[r2SCAN+rVV10] vacancy-ordered double perovskite Cs2TeI6: theoretical smallest direct gap = 1.80 eV
[HISS] Ga4SnSe7 [Pc, monoclinic], using the r2SCAN-rVV10 relaxed structure: theoretical smallest direct gap = 3.09 eV; vs experimental value: band gap = 2.55 eV (monoclinic, single crystal)
[RPBE] ferroelectric LiTaO3: theoretical smallest direct gap = 3.82 eV; vs experimental value: smallest direct gap = 4.9 eV (298 K)
[r2SCAN0] TlInP2Se6 [P-1]: theoretical smallest direct gap = 3.37 eV